Within DFT-r2SCAN, orthorhombic LiAcSiO4 (Pnma, No. 62) is found to have a Bader volume averaged over Li sites of 3.1 Å^3, a Bader volume averaged over Ac sites of 21.4 Å^3, a Bader volume averaged over Si sites of 2.8 Å^3 and a Bader volume averaged over O sites of 16.1 Å^3. Within DFT-r2SCAN, tetragonal Ca2AgZn3Sn4 (P-4m2, No. 115) is found to have a Bader volume averaged over Ca sites of 16.1 Å^3, a Bader volume averaged over Ag sites of 23.2 Å^3, a Bader volume averaged over Zn sites of 19.8 Å^3 and a Bader volume averaged over Sn sites of 30.2 Å^3. Ba8Sb5Te (I-4) was studied in r²SCAN+rVV10, where its Bader volume averaged over Ba sites equals 30.5 Å^3, its Bader volume averaged over Sb sites equals 54.8 Å^3 and its Bader volume averaged over Te sites equals 52.4 Å^3. monoclinic CaY2ScSe4 (P2/m, No. 10) was studied in DFT-r2SCAN, where its Bader volume averaged over Ca sites equals 13.0 Å^3, its Bader volume averaged over Y sites equals 16.1 Å^3, its Bader volume averaged over Sc sites equals 12.4 Å^3 and its Bader volume averaged over Se sites equals 32.3 Å^3. cubic Zr4Fe7Ge6 (Im-3m, No. 229) was studied in DFT-r2SCAN, where its Bader volume averaged over Zr sites equals 13.8 Å^3, its Bader volume averaged over Fe sites equals 13.2 Å^3 and its Bader volume averaged over Ge sites equals 18.2 Å^3. triclinic Tl2URu3O12 (P1, No. 1) was studied in DFT-r2SCAN, where its Bader volume averaged over Tl sites equals 30.2 Å^3, its Bader volume averaged over U sites equals 14.4 Å^3, its Bader volume averaged over Ru sites equals 9.7 Å^3 and its Bader volume averaged over O sites equals 13.8 Å^3. Within DFT-r2SCAN, tetragonal KGa3 (I-4m2, No. 119) is found to have a Bader volume averaged over K sites of 22.1 Å^3 and a Bader volume averaged over Ga sites of 24.4 Å^3. tetragonal Ba2Rh3IrSb4 (P-4m2, No. 115) was studied in DFT-r2SCAN, where its Bader volume averaged over Ba sites equals 24.6 Å^3, its Bader volume averaged over Rh sites equals 21.7 Å^3, its Bader volume averaged over Ir sites equals 24.5 Å^3 and its Bader volume averaged over Sb sites equals 23.3 Å^3. Within DFT-r2SCAN, Tl2ThTeO6 (Fm-3m) is found to have a Bader volume averaged over Tl sites of 24.0 Å^3, a Bader volume averaged over Th sites of 17.4 Å^3, a Bader volume averaged over Te sites of 8.5 Å^3 and a Bader volume averaged over O sites of 13.3 Å^3. tetragonal ScNi2As2 (P4/nmm, No. 129) was studied in DFT-r2SCAN, where its Bader volume averaged over Sc sites equals 11.7 Å^3, its Bader volume averaged over Ni sites equals 13.1 Å^3 and its Bader volume averaged over As sites equals 18.6 Å^3. Within DFT-r2SCAN, trigonal Co2NiGa3 (P-3m1, No. 164) is found to have a Bader volume averaged over Co sites of 12.0 Å^3, a Bader volume averaged over Ni sites of 12.2 Å^3 and a Bader volume averaged over Ga sites of 11.7 Å^3. triclinic Mn2Pd5Pt2 (P-1, No. 2) was studied in DFT-r2SCAN, where its Bader volume averaged over Mn sites equals 10.5 Å^3, its Bader volume averaged over Pd sites equals 15.4 Å^3 and its Bader volume averaged over Pt sites equals 18.2 Å^3. Within r²SCAN+rVV10, PrIn2Cl5 (Pnma) is found to have a Bader volume averaged over Pr sites of 19.0 Å^3, a Bader volume averaged over In sites of 27.7 Å^3 and a Bader volume averaged over Cl sites of 29.4 Å^3. Within r²SCAN+rVV10, triclinic C15H12N2O (P-1, No. 2) is found to have a Bader volume averaged over C sites of 10.2 Å^3, a Bader volume averaged over H sites of 6.7 Å^3, a Bader volume averaged over O sites of 14.1 Å^3 and a Bader volume averaged over N sites of 15.5 Å^3. Within DFT-r2SCAN, rhombohedral Ti4NbNi5Sn5 (R3m, No. 160) is found to have a Bader volume averaged over Ti sites of 11.3 Å^3, a Bader volume averaged over Nb sites of 15.8 Å^3, a Bader volume averaged over Ni sites of 16.7 Å^3 and a Bader volume averaged over Sn sites of 22.9 Å^3. orthorhombic ScNb5 (Cmmm, No. 65) was studied in DFT-r2SCAN, where its Bader volume averaged over Sc sites equals 11.6 Å^3 and its Bader volume averaged over Nb sites equals 20.2 Å^3. rhombohedral Hf2Pt3Au3 (R32, No. 155) was studied in DFT-r2SCAN, where its Bader volume averaged over Hf sites equals 12.6 Å^3, its Bader volume averaged over Pt sites equals 19.3 Å^3 and its Bader volume averaged over Au sites equals 18.8 Å^3. monoclinic Tl3(HSeO4)(SeO4) (Cm, No. 8) was studied in DFT-r2SCAN, where its Bader volume averaged over Tl sites equals 28.4 Å^3, its Bader volume averaged over H sites equals 1.3 Å^3, its Bader volume averaged over Se sites equals 8.5 Å^3 and its Bader volume averaged over O sites equals 16.5 Å^3. Within r²SCAN+rVV10, orthorhombic Tl2GaBr3 (Immm, No. 71) is found to have a Bader volume averaged over Tl sites of 32.4 Å^3, a Bader volume averaged over Ga sites of 25.0 Å^3 and a Bader volume averaged over Br sites of 37.9 Å^3. tetragonal W2Ru5SiB2 (P4/mbm, No. 127) was studied in DFT-r2SCAN, where its Bader volume averaged over W sites equals 13.7 Å^3, its Bader volume averaged over Ru sites equals 14.2 Å^3, its Bader volume averaged over Si sites equals 9.5 Å^3 and its Bader volume averaged over B sites equals 6.7 Å^3. orthorhombic Sc11Ni4In9 (Cmmm, No. 65) was studied in DFT-r2SCAN, where its Bader volume averaged over Sc sites equals 12.4 Å^3, its Bader volume averaged over Ni sites equals 20.8 Å^3 and its Bader volume averaged over In sites equals 28.9 Å^3. Within r²SCAN+rVV10, BaGeSiS4 (P21/m) is found to have a Bader volume averaged over Ba sites of 26.6 Å^3, a Bader volume averaged over Ge sites of 21.4 Å^3, a Bader volume averaged over Si sites of 5.5 Å^3 and a Bader volume averaged over S sites of 31.0 Å^3. Within r²SCAN+rVV10, monoclinic KCmSiS4 (P21, No. 4) is found to have a Bader volume averaged over K sites of 21.4 Å^3, an average Bader volume of Cm of 19.4 Å^3, a Bader volume averaged over Si sites of 5.4 Å^3 and a Bader volume averaged over S sites of 31.6 Å^3. Within DFT-r2SCAN, monoclinic Sr2CuF8 (C2/m, No. 12) is found to have a Bader volume averaged over Sr sites of 16.0 Å^3, a Bader volume averaged over Cu sites of 7.5 Å^3 and a Bader volume averaged over F sites of 12.5 Å^3. tetragonal V2Fe2Co2GaAl (P-4m2, No. 115) was studied in DFT-r2SCAN, where its Bader volume averaged over V sites equals 9.8 Å^3, its Bader volume averaged over Fe sites equals 14.1 Å^3, its Bader volume averaged over Co sites equals 14.2 Å^3, its Bader volume averaged over Ga sites equals 12.4 Å^3 and its Bader volume averaged over Al sites equals 5.8 Å^3. K2Tl2Te2S (C2/m) was studied in r²SCAN+rVV10, where its Bader volume averaged over K sites equals 23.6 Å^3, its Bader volume averaged over Tl sites equals 32.4 Å^3, its Bader volume averaged over Te sites equals 52.1 Å^3 and its Bader volume averaged over S sites equals 34.6 Å^3. triclinic C15H18N2O2S (P-1, No. 2) was studied in r²SCAN+rVV10, where its Bader volume averaged over C sites equals 9.9 Å^3, its Bader volume averaged over H sites equals 6.3 Å^3, its Bader volume averaged over O sites equals 16.8 Å^3, its Bader volume averaged over N sites equals 14.7 Å^3 and its Bader volume averaged over S sites equals 5.5 Å^3. Within r²SCAN+rVV10, monoclinic MoO3 (Pc, No. 7) is found to have a Bader volume averaged over Mo sites of 9.4 Å^3 and a Bader volume averaged over O sites of 13.8 Å^3. Within DFT-r2SCAN, monoclinic RbCaPO4 (P21/m, No. 11) is found to have a Bader volume averaged over Rb sites of 26.5 Å^3, a Bader volume averaged over Ca sites of 12.1 Å^3, a Bader volume averaged over P sites of 2.8 Å^3 and a Bader volume averaged over O sites of 17.2 Å^3. hexagonal Mo12P7 (P-6, No. 174) was studied in DFT-r2SCAN, where its Bader volume averaged over Mo sites equals 13.9 Å^3 and its Bader volume averaged over P sites equals 14.8 Å^3. Within DFT-r2SCAN, orthorhombic TiTa5Mn6 (Cmmm, No. 65) is found to have a Bader volume averaged over Ti sites of 9.6 Å^3, a Bader volume averaged over Ta sites of 14.7 Å^3 and a Bader volume averaged over Mn sites of 14.1 Å^3. Within DFT-r2SCAN, PrB4 (P4/mbm) is found to have a Bader volume averaged over Pr sites of 18.1 Å^3 and a Bader volume averaged over B sites of 9.2 Å^3.